Simulation summary

With r2SCAN+rVV10, we obtain for ordered MoSe1.5Te0.5 (P3m1, #156) ((0001) in-plane biaxial strain of +1.6%, no out-of-plane cell relaxation) a conduction-band effective mass of 0.68 mₑ.
With DFT-LDA, we obtain for ordered CaHf0.5Zr0.5O3 (P4/mmm, #123) (lattice fixed to that of Sr2HfZrO6) a conduction-band effective mass of 0.50 mₑ.
With r2SCAN meta-GGA, we obtain for Ge3SSeTe (P3m1, #156) a conduction-band effective mass of 0.26 mₑ.
Calculations on BaSr2MgGe2O8 (P-3m1) (-1.5% biaxial strain in the (0001) plane) with PBE+D3(BJ) yield a conduction-band effective mass of 0.38 mₑ.
With revPBE+D3(BJ), we obtain for AlB3N4 (Imm2, #44) a conduction-band effective mass of 0.67 mₑ.
Calculations on Ga3AlO6 (Cm) with GGA-PBEsol yield a conduction-band effective mass of 0.27 mₑ.
With LDA+U, we obtain for Pb2ScVO6 (Amm2) a conduction-band effective mass of 1.64 mₑ.
With GGA-PBE, we obtain for MgHfO3 (Cm, #8) a conduction-band effective mass of 1.59 mₑ.
Calculations on demicheleite-(Br) (BiSBr) (ε_[010] = +1.5%, uniaxial) with PBE+D3(BJ) yield a conduction-band effective mass of 0.39 mₑ.
Calculations on ordered Ga0.625Al0.375Se0.75S0.25 (P3m1, #156) with r2SCAN+D3(BJ) yield a conduction-band effective mass of 0.63 mₑ.
With r2SCAN meta-GGA, we obtain for Ba3Ti2SnO9 (Cmmm) (remark: doubtful) a conduction-band effective mass of 2.18 mₑ.
Calculations on TiSiC2 (P3m1, #156) ((0001) plane strained biaxially by +0.75%) with RPBE (remark: doubtful) yield a conduction-band effective mass of 0.26 mₑ.